Q: What does PBEsol+D3(BJ) give for a neutral Al antisite on the Sb site (site 2 of 2) in ordered AlP<sub>0.4</sub>Sb<sub>0.6</sub> (space group I-4m2) (50-atom cell)?
A: The calculated gap between filled and empty levels is 0.054 eV.

Q: What does r2SCAN+SOC give for the (100) surface plane of AgRhMg<sub>6</sub> (space group I4/mmm) (4.6 Å film)?
A: The density of states within about 0.2 eV of the Fermi level is 0.656 states/eV per atom.

Q: What does r²SCAN give for a neutral Se vacancy (site 2 of 2) in SnHgCu<sub>2</sub>Se<sub>3</sub>Te (space group Cm) (32-atom cell)?
A: The mean outward shift of the defect site's first shell of neighbours is 0.381 Å and the largest shift of a host atom is 0.778 Å.

Q: What does HSE06 give for Al<sub>2</sub>Fe<sub>3</sub>Ti (space group P4/mmm)?
A: The calculated band gap is 0.00 eV.

Task: estimate the LDA result for the (11-20) surface plane of ZnYAsO (space group R-3m) (7.8 Å film) (remark: doubtful: it includes the strain energy of another functional's geometry).
Answer: surface energy 1.06 J/m2

Task: estimate the HSE06 result for ordered Hf<sub>0.5</sub>Zr<sub>0.5</sub>GeO<sub>4</sub> (space group Pm).
Answer: lattice constant a 4.593 Å, lattice constant b 3.076 Å and lattice constant c 9.293 Å

Q: What does r2SCAN-L give for Cd substituting for Pd (site 2 of 3) in SrPd12 (space group Immm) (1 in 24) (remark: doubtful: it includes the strain energy of another functional's geometry)?
A: The substitution energy is -1.27 eV.

Task: estimate the r²SCAN result for Sr<sub>2</sub>CN<sub>2</sub>F<sub>2</sub> (space group P-3m1).
Answer: calculated smallest direct gap 4.122 eV

Task: estimate the LDA result for InAgPdRh (space group F-43m).
Answer: density of states within about 0.4 eV of the Fermi level 0.366 states/eV per atom

Task: estimate the GGA-PBEsol result for P substituting for Se (site 1 of 2) in Ba2SiSSe3 (space group P21/m) (8.33% P).
Answer: calculated widest gap near the Fermi level 1.926 eV and calculated gap between filled and empty levels 0.117 eV

Task: estimate the GGA-PBEsol result for the (11-20) surface plane of SnPb<sub>3</sub>S<sub>3</sub>Se (space group R3m) (10.4 Å film) (remark: doubtful: the cell's symmetry or starting geometry may have kept it from a lower structure).
Answer: ionization energy 4.37 eV

Q: What does HSE12 give for SnGa<sub>5</sub>Ti<sub>4</sub> (space group P4/m)?
A: The density of states within about 0.4 eV of the Fermi level is 0.306 states/eV per atom.